Computed values

1. MnZrO3 (R3c): MACE-MPA-0 (machine-learned potential) isotropic shear modulus μ (Hill approximation) 57.61 GPa, polycrystalline Young's modulus (Hill) 154.5 GPa, Voigt-Reuss-Hill Poisson ratio ν_VRH 0.341, longitudinal wave velocity of the polycrystalline aggregate 6.955 km/s, polycrystalline shear wave velocity 3.416 km/s, θ_D from the mean sound velocity 484.9 K